Computed values

rev-vdW-DF2//r²SCAN+rVV10 predicts that a neutral Be atom on Ga's site in GaN (000-1) face covered with adsorbed hydrogen (H on 3 of every 4 surface atoms, 1.05 nm² slab cell) (remark: r2SCAN+rVV10 missed its lab check; may include the trapping of the dopant's carrier; the polar slab has an unscreened field) has an E(layer 2) − E(layer 6) of -0.63 eV and a ΔE(6→4), negative when favorable of 0.00 eV.